First-principles data

We ran r²SCAN on the asymmetric 43.2° grain boundary (5 -8 4)/(-10 -2 1) (Σ35) in CsCl-type RuAl and found that its excess volume per area is 0.28 Å, its shortest Al-Al distance is 2.59 Å, its shortest Al-Ru distance is 2.35 Å and its shortest Ru-Ru distance is 2.51 Å.